| crystal | space group | system | theory | remark | result |
|---|---|---|---|---|---|
| ordered YSc₀.₅Ga₀.₅N₂ | R3̄m | uniaxially strained by -4.5% along [11̄00], zero transverse strain | DFT-r2SCAN | - | harmonic average of the effective mass of holes over crystal directions 0.647 mₑ; strain energy E_s 29.34 meV per atom; uniaxial stress (tension positive) -17.16 GPa |
| LaScBr₄Cl₂ | Pm | under uniaxial strain of +1.5% in the [001] direction | DFT (LDA) | doubtful | harmonic average of the effective mass of holes over crystal directions 2.704 mₑ |
| ordered Ba₀.₅Sr₀.₅TiO₃ | Pmm2 | under uniaxial strain of +2.4% in the [001] direction | DFT-PBEsol | doubtful | harmonic average of the effective mass of holes over crystal directions 1.213 mₑ |
| BeCd3S2Se2 | P3m1 | - | GLLB-SC | - | harmonic average of the effective mass of holes over crystal directions 0.443 mₑ |
| ordered SrHf₀.₅Zr₀.₅O₃ | I4/m | (001)-plane biaxial strain: -1.5% | DFT (LDA) | doubtful | harmonic average of the effective mass of holes over crystal directions 0.758 mₑ |
| CdZn₅S₃Se₃ | Cm | (100)-plane biaxial strain: +3% | GLLB-SC | - | harmonic average of the effective mass of holes over crystal directions 0.431 mₑ |
| SnSiO4 | Cmmm | +1% biaxial strain in the (001) plane | DFT-PBEsol | - | harmonic average of the effective mass of holes over crystal directions 1.358 mₑ; strain energy E_s 2.164 meV per atom; mean in-plane stress σ_∥ (positive = tensile) 3.880 GPa |
| ordered LuGa₀.₅Al₀.₅O₃ | Cm | - | DFT-PBE | doubtful | harmonic average of the effective mass of holes over crystal directions 1.199 mₑ |
| magnesium metasilicate (MgSiO₃) | C2/m | - | DFT-PBE | - | harmonic average of the effective mass of holes over crystal directions 2.574 mₑ |
| Li₆NCl₃ | I4/m | - | PBEsol+D3(BJ) | - | harmonic average of the effective mass of holes over crystal directions 2.815 mₑ |
| CuNbO₃ | R3c | - | DFT-PBEsol | - | harmonic average of the effective mass of holes over crystal directions 2.177 mₑ; highest Γ-point phonon frequency of the simulation cell 785.3 cm⁻¹ |
| Ba4PbSn5O15 | P4/mmm | - | DFT-PBE | - | harmonic average of the effective mass of holes over crystal directions 1.821 mₑ |
| Ga₃P₂N | - | freestanding sheet | DFT (LDA) | - | harmonic average of the effective mass of holes over crystal directions 0.613 mₑ |
| ordered SnS₁.₅Se₀.₅ | Ima2 | (001)-plane biaxial strain: +2% | DFT-PBEsol | doubtful | harmonic average of the effective mass of holes over crystal directions 0.748 mₑ |
| InGaSe2 | - | sheet | DFT-PBE | - | harmonic average of the effective mass of holes over crystal directions 3.278 mₑ |
| Y2ScAsN4 | Pmm2 | - | DFT-PBE | doubtful: the gap is so narrow that the bands may be inverted | harmonic average of the effective mass of holes over crystal directions 0.212 mₑ |
| Cu2ScGaO4 | Imm2 | - | DFT-PBEsol | doubtful | harmonic average of the effective mass of holes over crystal directions 3.339 mₑ |
| ScInN2 | P-3m1 | - | DFT-PBEsol | - | harmonic average of the effective mass of holes over crystal directions 0.403 mₑ; G_H 124.2 GPa; E_Hill 307.5 GPa; elastic constant C11 381.2 GPa; elastic constant C12 110.9 GPa |
| Ca₃PbF₈ | Pm3̄m | - | DFT-PBE | - | harmonic average of the effective mass of holes over crystal directions 2.321 mₑ; G_H 31.96 GPa; E_Hill 83.94 GPa; elastic constant C11 136.5 GPa; elastic constant C12 44.24 GPa |
| W₂MoS₄Se₂ | - | freestanding sheet, biaxial in-plane strain ε = +4% | GFN1-xTB (tight binding) | - | harmonic average of the effective mass of holes over crystal directions 0.951 mₑ; strain energy E_s 34.70 meV per atom; mean in-plane stress (σ_xx + σ_yy)/2 (negative in compression) 4.230 N/m |
| ordered Sn₀.₂₅Ge₀.₇₅Se₀.₅S₀.₅ | Pm | (001)-plane biaxial strain: +3% | PW91 | - | harmonic average of the effective mass of holes over crystal directions 0.649 mₑ |
| Hf2ZrTiS8 | Pmm2 | at 4.5 GPa | DFT-r2SCAN | - | harmonic average of the effective mass of holes over crystal directions 0.370 mₑ |
| Cs₂PbS₃ | Cmcm | - | DFT-PBEsol | doubtful | harmonic average of the effective mass of holes over crystal directions 0.778 mₑ |
| ordered ZnS₀.₂Se₀.₄Te₀.₄ | Imm2 | - | DFT-PBEsol | - | harmonic average of the effective mass of holes over crystal directions 0.213 mₑ |